Computed values

When a neutral Hf-on-Ti antisite in HfTiMo2Si4 (Pm) (32-atom cell) is calculated with DFT-r2SCAN, the mean radial shift ⟨Δr⟩ of the defect's first neighbours (negative if inward) is 0.070 Å.
We ran GLLB-SC on a sheet of Bi2Sb2SeTe5 (Pm) (2 layers) and found that its conduction-band effective mass is 0.11 m_0.
When a (010)-oriented surface of HfCoNiSi2 (C2/m, No. 12) (5.5-Å-thick slab) is calculated with DFT-PBEsol, the near-Fermi-level density of states (DOS, window half-width ≈ 0.2 eV) is 0.963 states/eV per atom.
We ran DFT (LDA) on a (010)-oriented surface of ZrTiN (Cmmm, No. 65) (15.4-Å-thick slab) and found that its near-Fermi-level density of states (DOS, window half-width ≈ 0.2 eV) is 0.822 states/eV per atom.
We ran DFT (LDA) on a neutral Si interstitial in ZnSiN2 (P3m1) (36-atom cell) and found that its computed largest gap near EF is 0.822 eV and its computed HOMO-LUMO gap is 0.822 eV.
When a Sc substitutional on Ti (ScTi) in FeB-type titanium monosilicide (Pnma, No. 62) (12.5% Sc doping) is calculated with RPBE, the near-Fermi-level density of states (DOS, window half-width ≈ 0.4 eV) is 0.458 states/eV per atom.
When NdYTa2O8 (P2) is calculated with r²SCANh, the net magnetization is 0.25 Bohr magnetons per atom.
We ran DFT (LDA) on a (110)-oriented surface of B2 AlNi (Pm-3m, No. 221) (16.4-Å-thick slab) and found that its near-Fermi-level density of states (DOS, window half-width ≈ 0.2 eV) is 0.457 states/eV per atom.
We ran AM05 on a (101)-oriented surface of NbS2 (niobium disulfide) (P42/mnm, No. 136) (8.7-Å-thick slab) and found that its work function φ is 5.25 eV.
When a Mn substitutional on Ta (MnTa) in TaNbCr4 (F-43m, No. 216) (1-in-4 replacement) is calculated with SevenNet-0 (machine-learned potential), the energy of substitution is 0.99 eV.
We ran PW91 on a (110)-oriented surface of fluorite-type cobalt disilicide (11.3-Å-thick slab) and found that its computed Eg is 0.00 eV.
When Ta2PbSiGe4 (P-42m) is calculated with PET-OMat-S (machine-learned potential), the mean atomic volume is 26.7 Å^3/atom.
We ran DFT-PBE on a Pb substitutional on Ga (PbGa) (next to 1 In and 3 Se) in InGa3Se2S2 (P3m1, No. 156) (1-in-12 replacement) (remark: doubtful: the moment doesn't fit the electron count, so bands are partly filled on this k-mesh) and found that its net spin magnetisation per cell is 0.620 Bohr magnetons and its maximum local spin moment is 0.061 Bohr magnetons.
When a nanosheet of Al2SeS (R3m, No. 160) (N = 3 layers) is calculated with DFT-PBEsol, the computed Eg is 1.44 eV.
When a Nb substitutional on Zr (NbZr) in cubic calcium zirconate (12.5% Nb doping) is calculated with PW91 (remark: doubtful), the net spin magnetisation per cell is 0.332 Bohr magnetons and the maximum local spin moment is 0.157 Bohr magnetons.
We ran HSE06@PBE on a sheet of In2Ga2Se3Te (Pm) (1 layer) and found that its computed Eg is 1.81 eV.
We ran DFT-HSE06 on a neutral Ga vacancy in a sheet of GaS (36-atom cell) (remark: doubtful) and found that its conduction band minimum below the vacuum level is 6.38 eV.
When a neutral Ti vacancy (VTi) in Sr3ZrTi2O9 (P-3m1, No. 164) (calculated in a cell of 30 atoms) is calculated with DFT (LDA), the net spin magnetisation per cell is 3.995 Bohr magnetons and the maximum local spin moment is 0.472 Bohr magnetons.
We ran DFT-PBE on a Rh substitutional on Pt (RhPt) (next to 2 S and 4 Se) in Pt2SSe3 (Pm, No. 6) (1-in-8 replacement) and found that its near-Fermi-level density of states (DOS, window half-width ≈ 0.4 eV) is 0.204 states/eV per atom.
When a (101)-oriented surface of CoSn2 (cobalt distannide) (I4/mcm, No. 140) (10.2-Å-thick slab) is calculated with DFT-PBEsol, the work function φ is 4.39 eV.
When an Ag substitutional on Mg (AgMg) (4-fold site) in Mg2PtO4 (Imma, No. 74) (1-in-8 replacement) is calculated with SevenNet-l3i5 (machine-learned potential), the energy of substitution is 5.51 eV.
We ran DFT-HSE06 on a Bi substitutional on Te (BiTe) in CdHgSTe (R3m, No. 160) (1-in-7 replacement) (remark: doubtful) and found that its net spin magnetisation per cell is 1 Bohr magnetons.
When a sheet of Bi6Te6Se2S is calculated with DFT-PBE (remark: doubtful: it includes the strain energy of another functional's geometry), the formation energy per atom is -0.28 eV atom⁻¹.
We ran WC on a (11-20)-oriented surface of CdZnS2 (R3m, No. 160) (4.0-Å-thick slab) and found that its ionization potential (IP) is 6.22 eV.
We ran DFT-r2SCAN on In2Al8P5As5 (Cm, No. 8) (remark: doubtful) and found that its conduction-band effective mass is 0.34 m_0.
When a Ga substitutional on Sn (GaSn) in SnGe7 (Pmm2, No. 25) (1-in-4 replacement) is calculated with DFT-PBE, the a is 4.124 Å, the lattice parameter b is 8.276 Å, the c is 5.867 Å, the ⟨d⟩ from the doped site to its 4 NNs is 2.494 Å and the relative change in volume per atom is -1.406 %.
We ran PET-MAD-S 1.6 (machine-learned potential) on a (11-20)-oriented surface of W2CSi (P-6m2, No. 187) (8.9-Å-thick slab) and found that its specific surface energy is 3.09 J/m².
When a neutral Ag vacancy in β′-ZnAg (Pm-3m) (32-atom cell) is calculated with DFT-PBE, the mean radial shift ⟨Δr⟩ of the defect's first neighbours (negative if inward) is -0.164 Å and the displacement d_max of the most displaced host atom is 0.164 Å.
We ran DFT-PBEsol on a Sn substitutional on Ga (SnGa) in In2GaSb3 (Cm, No. 8) (1-in-5 replacement) (remark: doubtful) and found that its energy of substitution is 0.42 eV.
When a (001)-oriented surface of Ge (germanium) (14.4 Å layer with hydrogen surface passivation) is calculated with rSCAN, the conduction band minimum below the vacuum level is 3.86 eV.
When a nanosheet of NbWTeS3 is calculated with DFT (LDA) (remark: doubtful), the work function φ is 5.91 eV.
When a (001)-oriented surface of rutile chromium dioxide (5.8-Å-thick slab) is calculated with DFT-PBEsol, the conduction band minimum below the vacuum level is 5.60 eV.